Simulation summary

Cr7(PO4)6 (P-1) / HSE06 / computed direct band gap: 2.19 eV
Nb3SbTe3 (P2_1/m) / r²SCAN+rVV10 / volume per atom: 26 Å³ per atom
Ti2NbBi (P4_2/mmc) / PBEsol / computed band gap Eg: 0.0 eV
La3Si2O(100) slab (Cmmm) / r²SCAN+rVV10 / E_surf: 0.8 J/m2
Hf10In3Sb3 (P-62m) / r2SCAN / mass density: 11.91 g cm⁻³ / E_hull (compound itself excluded from the hull): 19 meV per atom / cohesive energy of the solid: 5.31 eV/atom / N(EF): 0.45 per eV per atom
Sc2Tc3Si4 (P2_1/c), N_i / r2SCAN (remark: with a doubt in its output) / binding energy (BE) of one additional N atom: 0.10 eV
YZr2N3 (P-3m1) / r2SCAN / mean specific surface energy of the Wulff polyhedron: 1.45 J/m2 / area fraction of the dominant facet family in the Wulff shape: 99 % / flatness of the equilibrium crystal habit: 1 / particle elongation (Gibbs–Wulff construction): 1 / particle sphericity from the Wulff construction: 0.81 / ΔEf (5 nm particle): -1.785 eV/atom
KAlTe2(110) slab (I4/mcm) / r2SCAN / depth of the conduction band minimum below the vacuum level in semilocal DFT: 1.30 eV / ionisation potential from a semi-local functional: 3.49 eV
Tl2HgSnTe4 (I-42m) / r²SCAN+rVV10 / magnetic moment: 0.0 μB per atom
Ba4Au7GaF32 (P1) / r2SCAN / computed band gap Eg: 2.9 eV
Rb2Zn2O3(001) slab (C2/m) / r2SCAN / VBM depth below vacuum: 2.2 eV
orthorhombic perovskite BaTiO3, wavelength: 589 / HSE06 with independent particles, at 589 nm / sub-direct-gap refractive index at 589 nm calculated with the HSE06 hybrid functional: 2.20 / HSE06 birefringence at 589 nm (if below the direct band gap): 0.076
VCr2B4(110) slab (Immm) / r2SCAN / vacuum work function: 4.9 eV
Cs6SeI4(11-20) slab (R-3c) / r²SCAN+rVV10 / E_surf: 0.1 J/m2
Ba3Zn2Al (C2/c), (100) surface / r2SCAN / E_surf: 0.5 J/m2
Cs24Cr7O25(TeO3) (P1) / HSE06 / volume per atom: 24 Å³ per atom